Calculated properties

Calculations on HCOOH* → CHOH* + O* on Ru(10-15) precovered with 2.2 tmm nm⁻² (1.35 nm² cell, tmm: trimethylenemethane) with rev-vdW-DF2 (remark: the layer has a lower arrangement that the search missed; counts from the reactant's rearranged layer; the search may have missed a lower arrangement of the layer) yield a transition-state O–C bond length for the bond being broken of 1.92 angstrom, a ν_imag of the transition state (magnitude, slab frozen) of 391 1/cm, a Bader charge on the adsorbate in the transition state (net) of -0.79 e and a zero-point energy correction to the forward activation energy of -0.03 eV.